garnet Li₃Sm₃Te₂O₁₂ / Boltzmann equation in r2SCAN / relative coherence contribution to the lattice thermal conductivity at 300 K (BTE, r2SCAN) 11.97 % / ratio of largest to smallest principal lattice thermal conductivity at 300 K from the phonon Boltzmann equation at the r²SCAN level 1.00 / lattice thermal conductivity along the least conductive direction at 300 K (BTE, r2SCAN) 6.30 W m⁻¹ K⁻¹ / mean fractional phonon linewidth at T = 300 K from r²SCAN Boltzmann transport calculations 1.57 % / avg. lattice thermal conductivity (LTC) at 300 K with the r2SCAN meta-GGA 6.3 W m⁻¹ K⁻¹
Cs₂KFeF₆ double perovskite(111) surface / r2SCAN meta-GGA / surface energy γ 0.4 J/m2
Hf₂C(101̄7) surface (R3̄m, no. 166) / r2SCAN+D4 / workfunction 3.5 eV
Cd₄Te₃S (P3m1, no. 156) / HSE06 hybrid DFT / theoretical energy gap 1.1 eV